Simulation summary

Q: What does a dielectric-dependent hybrid + spin-orbit coupling give for β-Al1.5In0.5O3/β-Ga2O3 on β-AlGaO3(010)?
A: The electron barrier from the first layer into the second is -0.747 eV, the calculated first layer's gap is 6.210 eV and the calculated second layer's gap is 5.234 eV.

Task: estimate the HSE06 + spin-orbit coupling result for the In0.125Al0.875As0.375P0.625/InGaP (In content 31.25%) heterojunction grown on GaAs(001).
Answer: electron barrier from the first layer into the second 0.267 eV, hole barrier from the first layer into the second -0.262 eV, calculated first layer's gap 1.955 eV and calculated second layer's gap 1.960 eV